Simulation summary

Compound & Space group & Method & Compression modulus [GPa] \\
\hline
monoclinic Ga$_5$AlN$_6$ & No. 8 & GFN1-xTB (tight binding) & 98 \\
antiperovskite Cr3GaN & Pm-3m & DFT (LDA) & 285 \\